DFT results

Nb5Mn3 (#123) by r2SCAN → E_f 0.1 eV/atom
YCoZnGe2 (#51) by r2SCAN → E_f -0.4 eV/atom
Tl2Pb2Se3 (C2/m) by r2SCAN+rVV10 → E_f -0.5 eV/atom
La3CoIn3Sn2 (#189) by r2SCAN → E_f -0.6 eV/atom
S4N2 (#102) by r2SCAN+rVV10 → E_f 0.4 eV/atom
NH4PO3 (P212121) by r2SCAN+rVV10 → E_f -1.3 eV/atom
Sr2Rh3PdSn4 (P-4m2) by r2SCAN → E_f -0.7 eV/atom
filled skutterudite BaRu4P12 by r2SCAN → E_f -0.7 eV/atom
LaYS3 (#11) by r2SCAN+rVV10 → E_f -2.5 eV/atom
AgRhTe4 (#10) by r2SCAN+rVV10 → E_f -0.2 eV/atom
ScMg2Cu3 (#123) by r2SCAN → E_f -0.1 eV/atom
Ti4GaAl (#12) by r2SCAN → E_f -0.3 eV/atom